Crystal & Theory & Remark & Single-path hopping rate in the second most favourable direction at 25 °C [s⁻¹] & Single-path hopping rate in the second most favourable direction at 100 °C [s⁻¹] & Single-path hopping rate in the second most favourable direction at 250 °C [s⁻¹] & Single-path hopping rate in the second most favourable direction at 400 °C [s⁻¹] \\
\hline
Cl/c-TaN(100) (single adatom, clean distorted surface) & transition-state theory on rev-vdW-DF2 & the same calculation in r2SCAN+rVV10 missed its lab check on barriers; the saddle is unconfirmed; a soft, vacancy-free slab, unlike the real crystal & 9200 & 450000 & 3.8e+07 & 4.4e+08 \\
Cu adatom on Cu(110), ε$_{biax}$ = +1.5% & transition-state theory on r²SCAN+rVV10 & not checked against measurements & 1.2e-10 & 4e-06 & 0.55 & 390 \\
isolated Ir adatom on Mo(110) with a 0.5 ML (2×1) overlayer of O occupying threefold hollow sites & transition-state theory on RPBE with r²SCAN+rVV10's prefactor & the same calculation in r2SCAN+rVV10 missed its lab check on barriers; the adatom is metastable, as it's lower once it enters or rearranges the surface; the prefactor is assumed, and may be tenfold off & 1.9e-14 & 3.3e-09 & 0.0031 & 6.2 \\
a single Mo adatom on Ru(10-10) & transition-state theory on PBEsol & the same calculation in r2SCAN+rVV10 missed its lab check on barriers & 1.1e-08 & 0.00013 & 5.1 & 1800 \\
a single Ru adatom on W(110) with Sb in a quarter of its top layer & transition-state theory on r²SCAN+rVV10 & not checked against measurements; the adatom is metastable, as it's lower once it enters or rearranges the surface; the adatom is partly embedded, or the surface buckles under it; the added element's arrangement is assumed & 1.3e-11 & 6.1e-07 & 0.14 & 120 \\
a single Mo adatom on Rh(110) & transition-state theory on RPBE with PBEsol's prefactor & the same calculation in r2SCAN+rVV10 missed its lab check on barriers; the adatom is metastable, as it's lower once it enters or rearranges the surface & 1.1e-16 & 5.2e-11 & 0.00015 & 0.55 \\
lone Pt ad-atom directly on AlN(10$\bar{1}$0), with no layer in between & transition-state theory on r²SCAN+rVV10 & this method missed its lab check on barriers; the program warned about an electronic state & 1.1e-15 & 3.6e-10 & 0.00069 & 2.1 \\
a single Mn adatom on bare GaN(10-10) & transition-state theory on r²SCAN+rVV10 & this method missed its lab check on barriers; the prefactor is assumed, and may be tenfold off & 5.5e-13 & 7.5e-08 & 0.058 & 110 \\